Computed values

DFT (LDA) run on CdBr2 [P63mc] finished: calculated minimum direct band gap = 2.593 eV; vs experiment: CdBr2 (R-3m): band gap = 4.47 eV
r2SCAN+D3(BJ) run on triclinic LiO8 [P-1], Na atom occupying a Li lattice site, 1/4 substitution finished: D(E) averaged from about 0.4 eV below to about 0.4 eV above E_F = 0.298 states/eV per atom
DFT-HSE06 run on tetragonal NbVAl6 [P4/mmm] finished: D(E) averaged from about 0.4 eV below to about 0.4 eV above E_F = 0.136 states/eV per atom
r2SCAN+rVV10 run on rhombohedral TlGaF6 [R-3], neutral Ga vacancy defect, vs. pure elements, 32 atoms/cell finished: energy of formation = 14.34 eV
DFT-PBEsol run on rhombohedral ordered CdIn1.5Al0.5O4 [R-3m], Pb atom occupying an In lattice site, 1/6 substitution finished: substitution energy E_sub = 2.32 eV
DFT-HSE06 run on SrAl2H2, (11-20) thin film, ~14 Å thick finished: calculated energy band gap = 0.00 eV
DFT-PBEsol run on tetragonal Cd3Y4Ag [P4/mmm] finished: D(E) averaged from about 0.4 eV below to about 0.4 eV above E_F = 0.947 states/eV per atom
DFT-HSE06 run on MgRh2Si [Cmcm], (001) surface, 7.0 Å film (remark: doubtful: it includes the strain energy of another functional's geometry) finished: surface energy = 1.88 J/m²
DFT-r2SCAN run on Mo2CoNi [I4/mmm], neutral Co vacancy, 32-atom cell finished: D(E) averaged from about 0.4 eV below to about 0.4 eV above E_F = 0.734 states/eV per atom, spin polarization near E_F = 16.97 %, net spin magnetisation per cell = 6.534 μ_B, largest local spin magnetic moment μ_spin = 1.345 μ_B
TASK run on tetragonal Fr2AsOF5(100) surface [I4mm], d_slab = 9.5 Å finished: electron affinity (EA) = 0.75 eV
DFT-HSE06 run on orthorhombic KP [P212121] finished: calculated energy band gap = 1.79 eV
DFT-r2SCAN run on tetragonal ordered Ta0.5Nb0.5Zn3 [P4/mmm] finished: D(E) averaged from about 0.4 eV below to about 0.4 eV above E_F = 0.327 states/eV per atom